LDA on rescaled PBEsol geometries run on Co (P6_3/mmc), [0001]-oriented step edge on the (10-10) face, (3-1-20) vicinal slab, no reconstruction, step height 1 layer, terrace width 6.1 Å, short first interlayer spacing on the terrace, second-lowest-energy step-edge termination (PBEsol), minimum coordination number 5 at Co (remark: the same calculation in r2SCAN+rVV10 missed its lab check) finished: step formation energy E_step per unit cell along the step = 1179 meV, formation energy per unit length of step edge = 301.0 meV/Å